Calculated properties

BaCsTeF (P4/nmm, No. 129) was studied in AM05, where its computed Eg (direct) equals 1.425 eV.
Zn₂Cs₂SbP (P-6m2, No. 187) was studied in SevenNet-0 (machine-learned potential), where its enthalpy of formation equals -0.4 eV/atom.
Within LDA, Pt₂NbSnSe₈ (P2/m, No. 10) is found to have an electronic density of states near the Fermi level (within about 0.4 eV) of 0.335 states/eV per atom.
CdSrGeSe₄ (Ama2, No. 40) was studied in PET-OMat-S (machine-learned potential) (remark: without LO-TO splitting), where its ω_max(Γ) equals 279 1/cm.
SC16 GaAs was studied in MS2, where its computed E_gap equals 0.0 eV. Experiment gives GaAs (phase not stated) a band gap of 1.43 eV (near room temperature).
Within EAM (force field), AlNi₂Mg (Fm-3m, No. 225) is found to have a volume per atom of 15 Å^3/atom.
Within MS1, rock salt HgO (under 12 GPa pressure) is found to have an electronic density of states near the Fermi level (within about 0.2 eV) of 0.358 states/eV per atom and a mean magnitude of the group velocity on the Fermi surface of 3.366 10⁵ m/s.
Within HSE06, Os₂FeZrB₂ (Cmmm, No. 65) (uud state) (remark: doubtful) is found to have a relative energy ΔE (FM start = 0) of 81.69 meV per Fe atom.
Ca₂Sr₂Sb₂Se (I4/mmm, No. 139) was studied in GGA-PBEsol, where its enthalpy of formation equals -1.2 eV/atom.
C₅H₄N₂O₃S₂ (P-1, No. 2) (under 1 GPa pressure) was studied in rVV10, where its me* equals 2.22 m₀.
Ni₅Au₃ (I-4m2, No. 119) was studied in TM, where its magnetization M equals 0.3 μB per atom.
CdYCsCl₆ (P312, No. 149) was studied in MACE-MPA-0 (machine-learned potential) (remark: without LO-TO splitting), where its ω_max(Γ) equals 245 1/cm.